First-principles data

Compound & Symmetry & Case & Theory & Remark & Energy relative to the P-3m1 order with 0% unlike pairs [meV/atom] \\
\hline
HfTaAlC & P-3m1 & P-3m1 order with 17% unlike pairs & PBEsol & doubtful: it includes the strain energy of another functional's geometry & -19.81 \\
TaWCrC & P-3m1 & P-3m1 order with 17% unlike pairs & rSCAN & doubtful: it includes the strain energy of another functional's geometry & -4.905 \\
hafnium niobium aluminum carbide (HfNbAlC) & P-3m1 & P-3m1-ordered, unlike-pair fraction 17% & AM05 & doubtful: it includes the strain energy of another functional's geometry & -6.322 \\
titanium tantalum aluminum carbide (TiTaAlC) & P-3m1 & P-3m1-ordered, unlike-pair fraction 17% & RPBE & doubtful: it includes the strain energy of another functional's geometry & -14.45 \\
titanium niobium aluminum carbide (TiNbAlC) & P-3m1 & P-3m1-ordered, unlike-pair fraction 17% & LAK & doubtful: it includes the strain energy of another functional's geometry & -6.937 \\